When B4 Se1 Zr3 (space group P-6m2, no. 187) (spin-orbit: if heavy) is calculated with r2SCAN meta-GGA, the resistivity at 300 K of a square wire 8 nm wide in r2SCAN, with any correction for spin-orbit coupling is 38.7 μΩ cm.